DFT results

crystal; space group; case; theory; remark; result
Y₈MnFe₄Sc₃O₂₄; Cc, No. 9; -; DFT-HSE06; -; "largest atomic moment 4.02 μB; magnetisation 0.00 T; lead of parallel spins over the best other order -105 meV per magnetic atom"
Sr₂TeO₅; Pnnm, No. 58; -; DFT-r2SCAN; -; magnetic moment 0.00 μB/atom
Hf₂MoC₃; P3̄m1, No. 164; -; DFT-r2SCAN; -; magnetic moment 0.00 μB/atom
LiCuP2N4; I-4; (102) surface; DFT-r2SCAN; may be polar; surface energy 2.13 J/m2
Co₃In₂P₄; P2₁/m, No. 11; -; r²SCAN+rVV10; -; volume 15.6 Å³/atom
VNiB; Pnma; -; DFT-r2SCAN; -; volume 9.4 Å³/atom
CsBaBi; Pnma; start: r²SCAN; G₀W₀@r²SCAN; -; "least direct gap by G0W0 from r2SCAN 1.74 eV; excess of the least direct gap over the band gap by G0W0 from r2SCAN 0.00 eV"
NaFeAlH₆ (2 2 1) surface; F4̄3m, No. 216; no spin; DFT-r2SCAN; perhaps lowered by a distortion; surface energy 0.57 J/m2
SrCrSnAs₂; P4/nmm, No. 129; -; DFT-r2SCAN; -; "largest atomic moment 3.03 μB; magnetisation 0.00 T; size of the spin polarisation at Fermi level 0.00 %; lead of parallel spins over the best other order -14 meV per magnetic atom"
Nb₅CuB₃; C2/m, No. 12; -; DFT-r2SCAN; -; calculated band gap 0.00 eV
GdAlO2; P21/m; -; DFT-r2SCAN; -; formation energy -2.83 eV/atom
Co₄IrGa₈; P4/mmm, No. 123; -; DFT-r2SCAN; -; "largest atomic moment 1.15 μB; magnetisation 0.00 T; size of the spin polarisation at Fermi level 0.00 %; lead of parallel spins over the best other order -23 meV per magnetic atom"
CuZn₃O₄; Pc, No. 7; -; r²SCAN+U+rVV10; -; formation energy -1.38 eV/atom
MnFe₆In₃GaTiO₁₈; Pnn2, No. 34; -; r²SCAN+U; -; formation energy -1.93 eV/atom
L12 Mn₃Sb; Pm3̄m, No. 221; -; DFT-r2SCAN; -; "density 7.28 g/cm³; energy above competing phases 60 meV/atom; cohesive energy 3.13 eV/atom; states at Fermi level 0.76 per eV per atom"
Cu₂FeAlO₅; P1, No. 1; -; r²SCAN+U; -; formation energy -1.75 eV/atom
Nb6BiSb; Fmmm; -; the RPA on the bulk modulus (on r²SCAN's orbitals); -; bulk modulus by the RPA 156 GPa
Bi₃GaTe₆; R3̄m, No. 166; -; r²SCAN+rVV10; -; "density 7.31 g/cm³; energy above competing phases 73 meV/atom; cohesive energy 2.79 eV/atom; states at Fermi level 0.03 per eV per atom"
AgCu₂AsO₄; I4̄2m, No. 121; -; r²SCAN+rVV10; -; "density 6.41 g/cm³; energy above competing phases 140 meV/atom; cohesive energy 4.01 eV/atom; states at Fermi level 0.27 per eV per atom"
TaCo3CuAs4; P4/nmm; -; r²SCAN+rVV10; -; formation energy 0.01 eV/atom
ThMn₂GaSi; I4mm, No. 107; -; DFT-r2SCAN; -; "shear modulus 67 GPa; Young's modulus 164 GPa"
Al₂Nb₆O₁₁; C2/m, No. 12; no spin; r²SCAN+U; -; density 5.80 g/cm³
CaFeAlGe2; P3m1; -; DFT-r2SCAN; -; "largest atomic moment 3.10 μB; magnetisation 0.00 T; lead of parallel spins over the best other order -174 meV per magnetic atom"
Zr₃Fe₂CoO; Fd3̄m, No. 227; -; DFT-r2SCAN; -; calculated band gap 0.00 eV
Cr₅Te₈; P3̄m1, No. 164; -; DFT-r2SCAN; -; volume 26.0 Å³/atom
AlSbSiO₆; P3, No. 143; -; r²SCAN+rVV10; -; formation energy -2.52 eV/atom
NiAs₂S₄; C2/m, No. 12; -; r²SCAN+rVV10; -; calculated band gap 0.40 eV
Sn₃S₅; Pnma, No. 62; -; r²SCAN+rVV10; -; calculated least direct gap 0.81 eV
Zn6Fe10S21; P1; -; DFT-r2SCAN; -; "largest atomic moment 3.43 μB; magnetisation 0.00 T; lead of parallel spins over the best other order -565 meV per magnetic atom"
CsPbBi; Cmc21; no spin; DFT-r2SCAN; -; "density 6.82 g/cm³; cohesive energy 2.31 eV/atom"
AsTeSe₂; P1, No. 1; -; r²SCAN+rVV10; -; calculated band gap 0.79 eV
CsGa3Te8Cl12; P1; no spin; r²SCAN+rVV10; -; formation energy -0.99 eV/atom